Within rev-vdW-DF2, the reaction Ni(Me-amd)* → Ni* + Me-amd* on Al/Ni-terminated NiAl(110) precovered with 12.8 Al per nm² (0.94 nm² cell, Me-amd: N,N'-dimethylacetamidinate) (remark: this method missed its lab check on clean surfaces' barriers; the surface itself rearranges) is found to have a forward activation barrier from the adsorbed reactant of 0.27 eV, an activation energy of the reverse reaction from the separately adsorbed products of 0.64 eV and a ΔE<sub>a</sub>,app (covered − clean), with gas-phase reference states of -1.93 eV.